With BEEF-vdW on rev-vdW-DF2 geometries, we obtain for an ordered monolayer of the alcohol C4H10O (R-OH → RO* + H*, R = butyl, H* on a surface anion) on bare (101)-oriented anatase TiO$_{2}$ substrate (areal density 2.58 nm⁻², 1-molecule supercell) (remark: this kind of calculation missed its lab check; such changes were mostly too negative; protons moved, so the layer isn't quite the equation's product) a work function change upon coating (vacuum level shift, no band bending) of -1.85 eV.
With r2SCAN+rVV10 on rev-vdW-DF2 geometries, we obtain for an ordered monolayer of the thiol C4H10S (R-SH → RS* + ½ H2, R = butyl) on bare Cu(100) (4.51 molecules per nm², 2 per cell) (remark: this kind of calculation missed its lab check; without the metal adatoms that real thiolates bind; such changes were mostly too negative) a work-function modification Δϕ due to the coating of -1.43 eV.
Calculations on an ordered monolayer of the carboxylic acid C12H24O2 (R-COOH → RCOO* + H*, R = undecyl, H* on a surface anion) on clean (001) surface of monoclinic HfO$_{2}$ (areal density 3.79 nm⁻², 1-molecule supercell) with rev-vdW-DF2 (remark: this kind of calculation missed its lab check; such changes were mostly too negative; includes a rearrangement of the surface) yield a work function change upon coating (vacuum level shift, no band bending) of -1.75 eV.
Calculations on an ordered monolayer of the carboxylic acid C11H5F17O2 (R-COOH → RCOO* + H*, R = 1H,1H,2H,2H-perfluorodecyl, H* on a surface anion) on bare α-Al2O3(0001) (3.41 molecules per nm², 2 per cell) with rev-vdW-DF2 (remark: this kind of calculation missed its lab check; such changes were mostly too negative; includes a rearrangement of the surface) yield a work function change upon coating (vacuum level shift, no band bending) of 0.63 eV.
Calculations on an ordered monolayer of the alcohol C18H38O (R-OH → RO* + ½ H2, R = octadecyl) on clean ruthenium (0001) surface (areal density 5.29 nm⁻², 1-molecule supercell) with optB88-vdW on rev-vdW-DF2 geometries (remark: this kind of calculation missed its lab check; such changes were mostly too negative; noisy by about 0.05 eV) yield a work-function modification Δϕ due to the coating of -2.11 eV.
Calculations on an ordered monolayer of the phosphonic acid C11H25O3P (R-PO(OH)2 → RPO3H* + ½ H2, R = undecyl) on bare Mo(110) (3.58 molecules per nm², 1 per cell) with BEEF-vdW on rev-vdW-DF2 geometries (remark: this kind of calculation missed its lab check; such changes were mostly too negative) yield a work-function modification Δϕ due to the coating of -1.83 eV.